zinc-blende GaP (space group F-43m), Nb on Ga's site, charge +1, spin 1/2, about D2d symmetry, nucleus: P with 3 Ga at 2.39 to 2.41 Å and 1 Nb at 2.42 Å, 2.42 Å from the atom with the most spin, mean of 4 alike by r2SCAN on HSE06 geometries (remark: the isotropic part lacks core polarization) => isotropic ³¹P hyperfine coupling a -47.5 MHz, axial ³¹P hyperfine coupling b (A∥ = a + 2b) -2.28 MHz